Computed values

## regular Hf-O bond near the interface of HfSiO4 on Si(001), 1.4 Å into the amorphous HfSiO4 from interface 1, the upper (001) face of Si against HfSiO4, total charge 0, reaction: Hf-O + H2 → Hf-H + H-O
HISS results
remark: one path at one site in one model; not checked against measurements
forward energy barrier: 2.47 eV
Ea,rev: 0.20 eV
EFS − EIS: 2.27 eV

## m-HfO2, N–Ta defect pair (N_O–Ta_Hf), O site surrounded by 3 Hf atoms averaging 2.08 Å away, m_tot(q = +2) = 0 μB, m_tot(q = +1) = 1 μB
r²SCAN results
remark: one charge is never the lowest (negative U)
ΔQ (+2/+1): 6.27 amu^½ Å
maximum ionic displacement between the +2 and +1 charge states: 0.99 Å

## Si_W with an adjacent S vacancy in freestanding single-layer 2H-WS2
HSE results
remark: such sites, shapes and spins missed their lab check
spin magnetic moment per supercell, charge state -1: 1 μB
nearest-neighbor distance of the Si atom (to S) in the -1 charge state: 2.23 Å
Si Bader charge, charge state -1: 2.32 e
spin magnetic moment per supercell, charge state -2: 0.0 μB
nearest-neighbor distance of the Si atom (to S) in the -2 charge state: 2.22 Å
Si Bader charge, charge state -2: 2.33 e

## α-cristobalite SiO2(101) with 4.9 single silanols per nm², band of the O-H stretch of OH bonded to Si (one mode per cell) at the reacting site before the step O-SiMe3* + MoO2Cl2 → O-MoO2Cl* + SiMe3Cl (earlier: SiMe3(NMe2) binds at O-H and loses NMe2 as HNMe2), 1.6 nm² cell
GGA-PBEsol results
remark: not checked against measurements
IR intensity per cell with the field normal to the surface: 32 km/mol

## 4H-SiC(0001) with every top-layer Si capped by one OH, reaction O-H* + ZnEt2 → O-ZnEt* + C2H6 (first ligand exchange), periodic cell with a 0.98 nm² cross section
HSE06-D3(BJ)//r2SCAN+rVV10 with a ωB97M-V cluster correction results
remark: r2SCAN+rVV10 missed its lab check on barriers; on the hexagonally stacked one of this polytype's two terraces
energy barrier relative to the adsorbed reactants: 0.66 eV
transition-state energy relative to the separated reactants: 0.12 eV
ΔE‡_rev (adsorbed products → TS): 2.21 eV
overall energy barrier including desorption (largest rise from any state to a subsequent one): 0.66 eV

## anation of [Ti(H2O)6]³⁺ by H3SiO4⁻ in aqueous medium to yield [Ti(H3SiO4)(H2O)5]²⁺ and H2O, ligand, in any protonation state: silicate
LC-ωPBE-D3(BJ)/SMD//B3LYP-D4 with no outer waters results
remark: the same calculation in ωB97M-V/SMD missed its lab check; the method's mean absolute error on like measurements is 10.4 log units
log10 of the association constant at 25 °C: 23.0

## interstitial O near the interfaces of the Si(001)/SiO2/ZrO2 stack, 0.9 Å into the amorphous SiO2 film, measured from interface 1 (top (001) surface of Si in contact with SiO2), bonds to Si: 2 at charge +1, 2 at charge -2
r²SCAN results
remark: one site in one model; its rebonding leaves an atom further out short of a bond; the defect moves or rebonds away from this site; not converged with the cell's size; its depth differs with its charge; the same calculation in HSE06 missed its lab check
U_eff (q = -1): -2.05 eV

## homogeneous gas-phase protolytic reaction between CoCl2 and H2O2 producing Co(OOH)Cl and HCl
collision-limit rate theory on ωB97M-V//ωB97X-D3(BJ) results
remark: this method missed its lab check on rates; no saddle was found, and the real rate may be far lower
log10 of an upper limit on the rate constant (cm³ molecule⁻¹ s⁻¹) at 100 °C in the high-pressure limit: -16.0
log10 of an upper limit on the rate constant (cm³ molecule⁻¹ s⁻¹) at 200 °C in the high-pressure limit: -14.4
log10 of an upper limit on the rate constant (cm³ molecule⁻¹ s⁻¹) at 300 °C in the high-pressure limit: -13.4
log10 of an upper limit on the rate constant (cm³ molecule⁻¹ s⁻¹) at 400 °C in the high-pressure limit: -12.7